Computed values

Task: estimate the DFT-r2SCAN result for the Pt_Te defect in alpha-TeO2 in P4_12_12 (remark: a lower state may be missing; the spin is unsure; this charge state isn't settled).
Answer: m_loc(Pt), q = +3, PAW-sphere projection 0.04 μB